DFT results

According to PBE, Ca3PF3 (Pm-3m) has a ρ of 2.320 g cm⁻³, an average nearest-neighbor distance of 2.651 Å, a cell length a of 5.302 Å and a mean bond length between the F site and its 4 nearest neighbours of 2.651 Å. According to PET-OMat-S (machine-learned potential), Ag8SeS3 (Pm-3m) has an average volume per atom of 20.8 Å³ per atom. According to WC, 2H-copper indium oxide (-1.2% isotropic strain within the (0001) plane) has a computed lowest direct band-gap energy E_dir of 0.744 eV. According to PBEsol, RuNbO4 (#65) ((001) in-plane biaxial strain of +2%, no out-of-plane cell relaxation) has a net magnetization of 0.12 μB per atom. At the r2SCAN level, Cu6ZnBi (#25) shows an average volume per atom of 13.9 Å³ per atom. At the SevenNet-l3i5 (machine-learned potential) level, LuGa2AlO6 (#146) (100% unlike-species pairs, R3 ordering) shows an energy difference ΔE with respect to the R3 arrangement having 46% dissimilar-atom pairs of -9.430 meV per atom. According to GW (G0W0@PBE), SnS (Pnma) (+1% uniaxial strain along [001]) (remark: doubtful: the k-points may have missed a band edge, or a crossing of bands) has a computed band gap E_g of 0.84 eV. As measured, unstrained SnS (Pnma) has a band gap of 1.09 eV (300 K, indirect). According to PBEsol, infinite-layer CaCuO2 (-4.5% isotropic strain within the (100) plane) has an electronic DOS in a window of about ±0.2 eV centered on the Fermi energy of 0.185 states/eV per atom, a Fermi-surface average of v_F of 6.352 10⁵ m/s, an E_strained − E_unstrained of 42.16 meV per atom and a ⟨σ_∥⟩ (tension positive) of -14.05 GPa. At the PBEsol level, a nanosheet of BiSbSe3 (under an in-plane biaxial strain of +0.75%) shows an electron effective mass of 0.11 m0. At the r2SCAN level, Zr2Ga3Al3 (#119) (-1.6% isotropic strain within the (001) plane) shows an electronic DOS in a window of about ±0.2 eV centered on the Fermi energy of 0.219 states/eV per atom. At the HSE06@PBE level, defect chalcopyrite CdGa2S4 (I-4) shows a computed band gap E_g of 3.05 eV. In the lab, it shows a band gap of 3.44 eV (single crystal, photoelectric measurements). At the PBEsol level, Fe3O4 (Fd-3m) (remark: not the ground state) shows a cell length a of 8.063 Å, a ρ of 5.868 g cm⁻³, an average nearest-neighbor distance of 1.912 Å, a shortest O–X distance (X in the first shell) of 1.906 Å and a maximum first-shell O–neighbour separation r_max of 1.927 Å. Measurements on Fe3O4 (Fd-3m) find a = 8.41 Å (spinel, X-ray diffraction) and a density of 5.2 g/cm³ (magnetite, synthetic).